DFT results

Si-site C complexed with F in the vicinity of the interface between SiO2 and basal-plane 4H-SiC, 0.8 Å deep in 4H-SiC, interface 1, Si-face (0001) 4H-SiC/SiO2
functional: TASK
remark: one site in one model; one charge is only metastable; the same calculation in HSE06 missed its lab check
(0/-1) charge transition level above the VBM of 4H-SiC: 3.74 eV